DFT results

When a (11-20)-oriented surface of trigonal CdHgSSe (space group P3m1) (4.2 Å thin film) is calculated with r2SCAN meta-GGA, the conduction band minimum below the vacuum level is 3.9 eV.

When a (11-20)-oriented surface of trigonal RaGaAs (space group P3m1) (10.9 Å thin film) is calculated with r2SCAN meta-GGA, the conduction band minimum below the vacuum level is 2.9 eV.